Simulation summary

When monoclinic Ge2 Ni1 Ti2 in Pm is calculated with r²SCAN (remark: the magnetic order is undecided), the net magnetization is 0.0 μB per atom.
When LaCuAl3 in I4mm is calculated with GGA-PBEsol, the net magnetization is 0.0 μB per atom.
We ran r²SCAN on trigonal In1 Li4 O2 in P3m1 and found that its net magnetization is 0.0 μB per atom.
We ran r²SCAN on cubic Sn1 V6 Zn1 in Pm-3 and found that its net magnetization is 0.0 μB per atom.